Computed values

Calculations on Ta2Nb2SiC2 [R3m] with DFT-r2SCAN yield a volume of 14.0 Å³ per atom.